formula & symmetry & case & functional & remark & substitutional energy [eV] \\
\hline
cubic TiS2 & Fd-3m & P substituting for Ti, 1 in 16 & r2SCAN+D3(BJ) & - & 4.43 \\
W & Pm-3n & La substituting for W (14-fold site), 1 in 32 & DFT (PBEsol) & doubtful & 4.48 \\
orthorhombic Co$_5$Ni$_3$ & Cmmm, orthorhombic & Mn substitutional on Co (site 1 of 3), 1 in 20 & DFT (PBEsol) & - & 0.29 \\
triclinic NbSe$_2$IBr & P$\bar{1}$, triclinic & Te substitutional on I, 1 in 6 & MACE-MPA-0 (machine-learned potential) & doubtful: it includes the strain energy of another functional's geometry & 0.85 \\
In3SbS6 & P21/m & Si substituting for Sb, 1 in 4 & optB88-vdW & doubtful: it includes the strain energy of another functional's geometry & 0.72 \\
hexagonal Nb$_2$PdAl$_3$ & P6$_3$/mmc, hexagonal & Ti substitutional on Nb, 1 in 12 & DFT (r2SCAN) & - & 0.17 \\
orthorhombic AgInHfS$_4$ & Imma, orthorhombic & Pb substitutional on In, 1 in 4 & DFT-LDA & doubtful: it includes the strain energy of another functional's geometry & 1.00 \\
Zn3V2O8 & Cmce & Ag substituting for V, 1 in 4 & DFT (PBEsol) & - & 11.94 \\